DFT results

HSE06+D3 predicts that C$_4$H$_4$N$_8$O$_2$ in P2$_1$/c, monoclinic (uniaxial [001] strain of -1.2%) has a calculated E$_g$ (direct) of 3.577 eV, a hole conductivity effective mass (directional harmonic mean) of 3.136 m0, an energy difference ΔE with respect to the unstrained lattice of 0.104 meV/atom and a uniaxial stress (tension positive) of -0.049 GPa.

PBEsol predicts that Ta$_2$V$_3$W in R$\bar{3}$m, rhombohedral ((11$\bar{2}$0) plane strained biaxially by -1%) has an energy difference ΔE with respect to the unstrained lattice of 3.489 meV/atom and an average in-plane stress (tensile positive) of -3.631 GPa.

HSE06 gives PbSn$_2$Se$_2$Te in P3m1, trigonal (remark: doubtful: the cell may not be fully relaxed) a calculated E$_g$ (direct) of 0.254 eV.

LDA gives ψ-Au$_3$In$_2$ a formation energy from the elements of -0.21 eV atom⁻¹.

MACE-MPA-0 (machine-learned potential) predicts that Ga$_5$AlB$_2$N$_8$ in P3m1, trigonal (pressure: 12 GPa) has an atomic volume of 9.5 A^3/atom.

PBEsol gives CsPbInBr$_5$Cl in P1, triclinic (pressure: 1.5 GPa) (remark: doubtful) an average electron effective mass of 0.65 m0.

r²SCAN predicts that Y$_3$Ni$_2$CuAl$_3$ in P$\bar{6}$2m, hexagonal has an atomic volume of 18.3 A^3/atom.

MACE-MPA-0 (machine-learned potential) gives Rb$_2$K$_2$Ag$_2$AsP in P1, triclinic (67% unlike-species pairs, P1 ordering) a transverse acoustic velocity v$_T$ in polycrystalline form of 1.573 km s⁻¹ and a Debye temperature from elastic constants of 166.3 K.